First-principles data

With PET-MAD-S 1.6 (machine-learned potential), we obtain for Ag7Cu3 (P4/mmm) an elastic stiffness c44 of 51.08 GPa, a Voigt-Reuss-Hill Poisson ratio ν_VRH of 0.346, a longitudinal acoustic velocity (polycrystalline average) of 3.709 km s⁻¹, a transverse sound velocity v_t of the polycrystalline aggregate of 1.801 km s⁻¹ and a Θ_D (elastic) of 241.1 K.
With PET-OMat-S (machine-learned potential), we obtain for Co2PdNi (I-4m2) an elastic stiffness c44 of 114.4 GPa, a Voigt-Reuss-Hill Poisson ratio ν_VRH of 0.292, a longitudinal acoustic velocity (polycrystalline average) of 5.233 km s⁻¹, a transverse sound velocity v_t of the polycrystalline aggregate of 2.835 km s⁻¹ and a Θ_D (elastic) of 410.7 K.
With MACE-MPA-0 (machine-learned potential), we obtain for BaRuV2O8 (P-3m1) an elastic stiffness c44 of 25.90 GPa, a Voigt-Reuss-Hill Poisson ratio ν_VRH of 0.339, a longitudinal acoustic velocity (polycrystalline average) of 4.935 km s⁻¹, a transverse sound velocity v_t of the polycrystalline aggregate of 2.438 km s⁻¹ and a Θ_D (elastic) of 320.4 K.
With SevenNet-l3i5 (machine-learned potential), we obtain for Mg2LaPt2 (I4/mmm) an elastic stiffness c44 of 12.27 GPa, a Voigt-Reuss-Hill Poisson ratio ν_VRH of 0.404, a longitudinal acoustic velocity (polycrystalline average) of 3.386 km s⁻¹, a transverse sound velocity v_t of the polycrystalline aggregate of 1.362 km s⁻¹ and a Θ_D (elastic) of 166.1 K.
Calculations on Ta2Ni3Al (P63/mmc) with MACE-MPA-0 (machine-learned potential) yield an elastic stiffness c44 of 72.27 GPa, a Voigt-Reuss-Hill Poisson ratio ν_VRH of 0.290, a longitudinal acoustic velocity (polycrystalline average) of 5.153 km s⁻¹, a transverse sound velocity v_t of the polycrystalline aggregate of 2.800 km s⁻¹ and a Θ_D (elastic) of 390.9 K.
Calculations on CaAg2GaS4 (I-42m) with MACE-MPA-0 (machine-learned potential) yield an elastic stiffness c44 of 12.96 GPa, a Voigt-Reuss-Hill Poisson ratio ν_VRH of 0.338, a longitudinal acoustic velocity (polycrystalline average) of 4.212 km s⁻¹, a transverse sound velocity v_t of the polycrystalline aggregate of 2.082 km s⁻¹ and a Θ_D (elastic) of 251.1 K.
Calculations on ZrTa4C3 (P63/mmc) with MACE-MPA-0 (machine-learned potential) yield an elastic stiffness c44 of 35.44 GPa and a Voigt-Reuss-Hill Poisson ratio ν_VRH of 0.377.
With PET-MAD-S 1.6 (machine-learned potential), we obtain for Sc5Se4S (I4/m) an elastic stiffness c44 of 30.44 GPa, a Voigt-Reuss-Hill Poisson ratio ν_VRH of 0.277, a longitudinal acoustic velocity (polycrystalline average) of 5.587 km s⁻¹, a transverse sound velocity v_t of the polycrystalline aggregate of 3.101 km s⁻¹ and a Θ_D (elastic) of 380.5 K.
With PET-MAD-S 1.6 (machine-learned potential), we obtain for In2Ga5P3Sb4 (R3m) an elastic stiffness c44 of 28.45 GPa, a Voigt-Reuss-Hill Poisson ratio ν_VRH of 0.264 and an empirically predicted hardness H_V of 4.847 GPa.
With MACE-MPA-0 (machine-learned potential), we obtain for CaPbTe2 (P4/mmm) an elastic stiffness c44 of 15.89 GPa, a Voigt-Reuss-Hill Poisson ratio ν_VRH of 0.256, a longitudinal acoustic velocity (polycrystalline average) of 3.284 km s⁻¹, a transverse sound velocity v_t of the polycrystalline aggregate of 1.880 km s⁻¹ and a Θ_D (elastic) of 191.2 K.
With PBEsol, we obtain for YScPd2 (Fm-3m) an elastic stiffness c44 of 28.37 GPa, a Voigt-Reuss-Hill Poisson ratio ν_VRH of 0.374, a longitudinal acoustic velocity (polycrystalline average) of 4.469 km s⁻¹, a transverse sound velocity v_t of the polycrystalline aggregate of 2.007 km s⁻¹ and a Θ_D (elastic) of 251.9 K.
Calculations on LaN2 (I4/mmm) with PET-MAD-S 1.6 (machine-learned potential) (remark: doubtful: the cell is unstable against strain in DFT) yield an elastic stiffness c44 of 41.72 GPa and a Voigt-Reuss-Hill Poisson ratio ν_VRH of 0.303.
Calculations on Co4Pd5Ni4 (I4/m) with EAM (force field) yield an elastic stiffness c44 of 82.55 GPa, an ω_max(Γ) of the simulation cell of 252.2 cm^-1, a Voigt-Reuss-Hill Poisson ratio ν_VRH of 0.364, a longitudinal acoustic velocity (polycrystalline average) of 4.805 km s⁻¹, a transverse sound velocity v_t of the polycrystalline aggregate of 2.224 km s⁻¹ and a Θ_D (elastic) of 319.8 K.
With EAM (force field), we obtain for Ti4FePd3 (P4/mmm) an elastic stiffness c44 of 63.50 GPa, a Voigt-Reuss-Hill Poisson ratio ν_VRH of 0.371, a longitudinal acoustic velocity (polycrystalline average) of 4.815 km s⁻¹, a transverse sound velocity v_t of the polycrystalline aggregate of 2.178 km s⁻¹ and a Θ_D (elastic) of 290.0 K.
Calculations on LiRaAgAs2 (I-4m2) with PET-MAD-S 1.6 (machine-learned potential) yield an elastic stiffness c44 of 33.85 GPa, a Voigt-Reuss-Hill Poisson ratio ν_VRH of 0.258, a longitudinal acoustic velocity (polycrystalline average) of 3.631 km s⁻¹, a transverse sound velocity v_t of the polycrystalline aggregate of 2.072 km s⁻¹ and a Θ_D (elastic) of 237.9 K.
Calculations on LaCoPb2Si (Fmm2) with MACE-MPA-0 (machine-learned potential) yield an elastic stiffness c44 of 21.45 GPa, a Voigt-Reuss-Hill Poisson ratio ν_VRH of 0.362, a longitudinal acoustic velocity (polycrystalline average) of 3.379 km s⁻¹, a transverse sound velocity v_t of the polycrystalline aggregate of 1.573 km s⁻¹ and a Θ_D (elastic) of 183.4 K.
With PET-OMAD-S (machine-learned potential), we obtain for PdZrAs2 (P4/nmm) an elastic stiffness c44 of 55.83 GPa, a Voigt-Reuss-Hill Poisson ratio ν_VRH of 0.323, a longitudinal acoustic velocity (polycrystalline average) of 4.898 km s⁻¹, a transverse sound velocity v_t of the polycrystalline aggregate of 2.507 km s⁻¹ and a Θ_D (elastic) of 324.1 K.
With BEEF-vdW, we obtain for BaCaP2 (P-6m2) an elastic stiffness c44 of 25.97 GPa, a Voigt-Reuss-Hill Poisson ratio ν_VRH of 0.247, a longitudinal acoustic velocity (polycrystalline average) of 4.792 km s⁻¹, a transverse sound velocity v_t of the polycrystalline aggregate of 2.778 km s⁻¹ and a Θ_D (elastic) of 297.3 K.
With SevenNet-l3i5 (machine-learned potential), we obtain for La4Ga2Al (R-3m) an elastic stiffness c44 of 11.28 GPa, a Voigt-Reuss-Hill Poisson ratio ν_VRH of 0.369, a longitudinal acoustic velocity (polycrystalline average) of 2.994 km s⁻¹, a transverse sound velocity v_t of the polycrystalline aggregate of 1.362 km s⁻¹ and a Θ_D (elastic) of 146.3 K.
With PET-OMAD-S+D3(BJ) (machine-learned potential), we obtain for SiBiTe3 (R-3) an elastic stiffness c44 of 26.83 GPa and a Voigt-Reuss-Hill Poisson ratio ν_VRH of 0.282.
With PET-OMAD-S (machine-learned potential), we obtain for Sc3RuPd2 (P4/mmm) an elastic stiffness c44 of 49.96 GPa, a Voigt-Reuss-Hill Poisson ratio ν_VRH of 0.333, a longitudinal acoustic velocity (polycrystalline average) of 4.963 km s⁻¹, a transverse sound velocity v_t of the polycrystalline aggregate of 2.484 km s⁻¹ and a Θ_D (elastic) of 323.6 K.
With PET-OMat-S (machine-learned potential), we obtain for Fe4Rh5Cu (P4/mmm) an elastic stiffness c44 of 106.0 GPa, a Voigt-Reuss-Hill Poisson ratio ν_VRH of 0.337, a longitudinal acoustic velocity (polycrystalline average) of 5.173 km s⁻¹, a transverse sound velocity v_t of the polycrystalline aggregate of 2.564 km s⁻¹ and a Θ_D (elastic) of 360.3 K.
With PET-OMat-S (machine-learned potential), we obtain for CdHg4S2Se3 (I-4m2) an elastic stiffness c44 of 22.69 GPa, a Voigt-Reuss-Hill Poisson ratio ν_VRH of 0.346, a longitudinal acoustic velocity (polycrystalline average) of 3.049 km s⁻¹, a transverse sound velocity v_t of the polycrystalline aggregate of 1.479 km s⁻¹ and a Θ_D (elastic) of 160.9 K.
With PET-MAD-S 1.6 (machine-learned potential), we obtain for AuCuIn (I4/mmm) an elastic stiffness c44 of 27.77 GPa, a Voigt-Reuss-Hill Poisson ratio ν_VRH of 0.373, a longitudinal acoustic velocity (polycrystalline average) of 3.366 km s⁻¹, a transverse sound velocity v_t of the polycrystalline aggregate of 1.512 km s⁻¹ and a Θ_D (elastic) of 194.6 K.
Calculations on Pt2PdNi5 (R3m) with MACE-MPA-0 (machine-learned potential) yield an elastic stiffness c44 of 79.46 GPa and a Voigt-Reuss-Hill Poisson ratio ν_VRH of 0.319.
With PBEsol, we obtain for MgHfN2 (R-3m) an elastic stiffness c44 of 106.3 GPa, a Voigt-Reuss-Hill Poisson ratio ν_VRH of 0.209, a longitudinal acoustic velocity (polycrystalline average) of 6.681 km s⁻¹, a transverse sound velocity v_t of the polycrystalline aggregate of 4.051 km s⁻¹ and a Θ_D (elastic) of 598.5 K.
Calculations on RhCo3Pt (R3m) with MACE-MPA-0 (machine-learned potential) yield an elastic stiffness c44 of 72.35 GPa, a Voigt-Reuss-Hill Poisson ratio ν_VRH of 0.304, a longitudinal acoustic velocity (polycrystalline average) of 5.274 km s⁻¹, a transverse sound velocity v_t of the polycrystalline aggregate of 2.799 km s⁻¹ and a Θ_D (elastic) of 396.7 K.
With PET-MAD-S 1.6+D3(BJ) (machine-learned potential), we obtain for In3SeF7 (P3m1) an elastic stiffness c44 of 0.78 GPa and a Voigt-Reuss-Hill Poisson ratio ν_VRH of 0.324.
Calculations on ScHfIr2 (P4/mmm) with PET-MAD-S 1.6 (machine-learned potential) yield an elastic stiffness c44 of 73.62 GPa, a Voigt-Reuss-Hill Poisson ratio ν_VRH of 0.339, a longitudinal acoustic velocity (polycrystalline average) of 3.991 km s⁻¹, a transverse sound velocity v_t of the polycrystalline aggregate of 1.972 km s⁻¹ and a Θ_D (elastic) of 255.4 K.
Calculations on Li2CdSiSe4 (I-42m) with LDA yield an elastic stiffness c44 of 16.87 GPa, a Voigt-Reuss-Hill Poisson ratio ν_VRH of 0.338, a longitudinal acoustic velocity (polycrystalline average) of 3.854 km s⁻¹, a transverse sound velocity v_t of the polycrystalline aggregate of 1.907 km s⁻¹ and a Θ_D (elastic) of 225.1 K.
Calculations on Cr8Co (I4/mmm) with MEAM (force field) yield an elastic stiffness c44 of 106.9 GPa, a Voigt-Reuss-Hill Poisson ratio ν_VRH of 0.266, a longitudinal acoustic velocity (polycrystalline average) of 6.610 km s⁻¹, a transverse sound velocity v_t of the polycrystalline aggregate of 3.730 km s⁻¹ and a Θ_D (elastic) of 543.5 K.
With PBEsol, we obtain for GaAl3P3Bi (R3m) an elastic stiffness c44 of 32.56 GPa, a Voigt-Reuss-Hill Poisson ratio ν_VRH of 0.277, a longitudinal acoustic velocity (polycrystalline average) of 5.412 km s⁻¹, a transverse sound velocity v_t of the polycrystalline aggregate of 3.006 km s⁻¹ and a Θ_D (elastic) of 351.5 K.